Computed values

- cubic Ti6Ga2N [Fm-3m, #225]: optB88-vdW volume 15.0 A^3/atom
- monoclinic Ga2Hf2O7 [C2/m, #12]: hybrid DFT (HSE06) formation energy -2.65 eV atom⁻¹
- Hg7STe6 [I-4m2]: DFT (r2SCAN) formation energy -0.18 eV atom⁻¹
- elpasolite Cs2NaYbF6: mBEEF (remark: doubtful) direction-averaged hole mass m_h (harmonic mean) 8.376 m0